| Compound | Symmetry | System | Theory | Remark | Shortest distance from As to its first shell of neighbours [Å] | Longest distance from As to its first shell of neighbours [Å] |
|---|---|---|---|---|---|---|
| MnVAs₂Br₂ | Pm, #6 | - | DFT-PBEsol | - | 2.372 | 2.422 |
| Ga₄PAsSb₂ | Cm, #8 | - | DFT-PBEsol | - | 2.462 | 2.476 |
| NbAsP | Cm, #8 | - | DFT-PBEsol | - | 2.409 | 3.344 |
| In₂Al₂NAs₃ | Pm, #6 | - | DFT (LDA) | - | 2.411 | 2.642 |
| CsKCr₄As₄ | C2/m, #12 | - | DFT-PBE | - | 2.426 | 2.491 |
| In3AlSb3As | Pm | - | DFT-PBE | - | 2.617 | 2.740 |
| Cr₂VAs₂I₂ | C2/m, #12 | - | DFT-PBEsol | - | 2.442 | 2.495 |
| Ga₄Al₄N₇As | Pm, #6 | - | DFT-PBE | - | 2.269 | 2.325 |
| Ga₄PAs₃ | Pm, #6 | - | DFT-PBEsol | - | 2.430 | 2.461 |
| In₄P₂AsSb | Pm, #6 | - | DFT-r2SCAN | - | 2.616 | 2.698 |
| lanthanum arsenate | I4₁/amd, #141 | P = 12 GPa | DFT (LDA) | doubtful | 1.682 | 1.682 |
| Ga₈P₅As₃ | Pm, #6 | - | DFT-PBE | - | 2.448 | 2.478 |
| Cu4BiAs3S4 | Pm | - | DFT-PBEsol | - | 2.284 | 2.543 |
| OsFeSb₃As | Pm, #6 | - | DFT-PBEsol | - | 2.377 | 2.783 |
| BaGa₂As₂ | P2₁/c, #14 | - | DFT-PBEsol | - | 2.514 | 2.565 |
| Bi₄AsTe₄Cl | C2/m, #12 | - | PBE+D3(BJ) | - | 3.012 | 3.023 |
| In₃PAsSb | Cm, #8 | - | DFT-PBE | - | 2.682 | 2.693 |
| Co6AsP | C2 | - | DFT-PBEsol | - | 2.264 | 2.430 |
| Ga₈PAs₇ | Cm, #8 | - | DFT-PBE | - | 2.477 | 2.498 |